{"formula": "Y6C2PS3", "sg": "C2/m", "xc": "r2SCAN+SOC", "formation energy per atom [eV per atom]": -1.79}
{"formula": "Pt₃Si", "sg": "C2/m, #12", "case": "substitutional nickel impurity at the platinum site (Ni(Pt)) (site 1 of 3), 1 in 24", "xc": "r2SCAN", "substitution energy E_sub [eV]": 0.25}
{"formula": "Sr₂AsI(112̄0) slab", "sg": "R3̄m, #166", "case": "9.1 Å film", "xc": "r2SCAN", "electron affinity [eV]": 2.09}
{"formula": "CuAl7", "sg": "Cm", "case": "Ge substituting for Al (next to 8 Al and 4 Cu), 1 in 42", "xc": "LDA", "remark": "doubtful: it includes the strain energy of another functional's geometry", "substitution energy E_sub [eV]": 0.44}
{"formula": "hcp Ag", "sg": "P63/mmc", "case": "Hf substituting for Ag, 1 in 36", "xc": "MS0", "remark": "doubtful: it includes the strain energy of another functional's geometry", "substitution energy E_sub [eV]": -0.01}
{"formula": "Y₂BaS₃", "sg": "P3̄m1, #164", "xc": "LDA", "electronic density of states near the Fermi level (within about 0.4 eV) [states/eV per atom]": 0.404}
{"formula": "CSi₇", "sg": "C2/m, #12", "xc": "PET-OMat-S (machine-learned potential)", "atomic volume [Å3/atom]": 18.9}
{"formula": "Ca4Ag3Ge", "sg": "R-3m", "case": "neutral Ca vacancy (8-fold site), 32-atom cell, from the pure elements", "xc": "HSE06", "remark": "doubtful: it includes the strain energy of another functional's geometry", "formation enthalpy [eV]": 1.28}
{"formula": "GaSI", "sg": "Pmn2₁, #31", "case": "neutral sulfur vacancy (V(S)), 36-atom cell, from the pure elements", "xc": "rVV10", "formation enthalpy [eV]": 2.65}
{"formula": "Ni₃Ba(101̄0) slab", "sg": "R3̄m, #166", "case": "11.7 Å film", "xc": "HSE06", "calculated bandgap energy [eV]": 0.00}
{"formula": "GaAuZr", "sg": "F4̄3m, #216", "xc": "HSE06", "atomic volume [Å3/atom]": 20.4}
{"formula": "MoZr₂Ti₂C₅", "sg": "R3m, #160", "case": "neutral zirconium antisite on the titanium site (Zr(Ti)) (site 2 of 2), 40-atom cell", "xc": "r2SCAN+D3(BJ)", "electronic density of states near the Fermi level (within about 0.4 eV) [states/eV per atom]": 0.227}
{"formula": "ZnSc₂O₄", "sg": "Fd3̄m, #227", "case": "substitutional copper impurity at the zinc site (Cu(Zn)), 1 in 4", "xc": "r2SCAN", "total spin moment per cell [Bohr magnetons]": 1, "max. atomic spin moment ms [Bohr magnetons]": 0.721}
{"formula": "MoCo2Al", "sg": "P4/mmm", "case": "(110) surface, 5.7 Å film", "xc": "HSE06", "calculated bandgap energy [eV]": 0.00}
{"formula": "AlZn₂Y₂(100) slab", "sg": "P4/mbm, #127", "case": "6.9 Å film", "xc": "HSE12", "remark": "doubtful: it includes the strain energy of another functional's geometry", "γ_surf [J/m^2]": 1.20}
{"formula": "Zn₂Cd₃Se₂Te₃(100) slab", "sg": "Imm2, #44", "case": "8.7 Å film", "xc": "r2SCAN", "electron affinity [eV]": 3.76}